Computed values

compound  system  theory  remark  ΔE_ads (negative for stable adsorption) [eV]  adsorption energy relative to that on the clean surface (positive = destabilized) [eV]
SiF4 adsorbed on Ru/Si-terminated CsCl-type RuSi(110) precovered with 14.4 Si per nm²  cell cross-section 0.97 nm^2  RPBE//rev-vdW-DF2  the same calculation in rev-vdW-DF2 missed its lab check on clean surfaces  0.09  -0.01